DFT results

Within r2SCAN, V_N with H added near the fully strained Al₀.₂₅Ga₀.₇₅N/GaN(0001) interface (1.0 Å into the Al0.25Ga0.75N from interface 1, the Ga face, (0001), of GaN against Al0.25Ga0.75N) (remark: one site in one model; shallow levels aren't counted; the passivant doesn't stay bonded at the defect) is found to have a q(EF = E_VBM), GaN of 2 e and a q (EF at GaN CBM) of 0.00 e.
Within r2SCAN, an N vacancy near the interface of Si₃N₄ on polar GaN surfaces (1.8 Å deep in a-Si₃N₄ on N-face GaN (0001̄), interface 2, 3 Si neighbours) (remark: one site in one model; shallow levels aren't counted) is found to have a q(EF = E_VBM), GaN of 3 e and a q (EF at GaN CBM) of -1 e.
interstitial O near the interface of HfO2 on GaN(0001) (4.4 Å into the amorphous HfO2 from interface 2, the N face, (000-1), of GaN against HfO2, bonded to 3 Hf + 1 O at charge 0, bonded to 4 Hf at charge -2) was studied in TASK (remark: one site in one model; shallow levels aren't counted; includes a wider rearrangement of the stack), where its q(EF = E_VBM), GaN equals 0.00 e and its q (EF at GaN CBM) equals -2 e.
Within r2SCAN, H_i at the SiO₂/GaN interface for both polarities of GaN (in GaN, 1.2 Å from the Ga-face GaN(0001)/SiO₂ interface (no. 1), bonded to 1 N for q = +1 and 1 Ga for q = -1) (remark: one site in one model; shallow levels aren't counted; its depth differs with its charge) is found to have a q(EF = E_VBM), GaN of 1 e and a q (EF at GaN CBM) of -1 e.
a near-interface H interstitial at coherently strained Al₀.₅Ga₀.₅N on GaN(0001) (2.4 Å into the Al0.5Ga0.5N from interface 1, the Ga face, (0001), of GaN against Al0.5Ga0.5N, bonded to 1 N at charge +1, bonded to 1 Al + 2 Ga at charge -1) was studied in HISS (remark: one site in one model; shallow levels aren't counted), where its q(EF = E_VBM), GaN equals 1 e and its q (EF at GaN CBM) equals -1 e.
Al₂O₃/GaN(0001) with C_N near the interface (at a depth of 1.5 Å in GaN, measured from interface 1 between its Ga face (0001) and Al₂O₃) was studied in HSE06 (remark: one site in one model; shallow levels aren't counted; includes a wider rearrangement of the stack; its depth differs with its charge), where its q(EF = E_VBM), GaN equals 4 e and its q (EF at GaN CBM) equals -1 e.
Within HSE06, interstitial H near the interface of Al2SiO5 on GaN(0001) (5.1 Å into the GaN from interface 2, the N face, (000-1), of GaN against Al2SiO5, bonded to 1 N at charge +1, bonded to 3 Ga at charge -1) (remark: one site in one model; shallow levels aren't counted) is found to have a q(EF = E_VBM), GaN of 1 e and a q (EF at GaN CBM) of -1 e.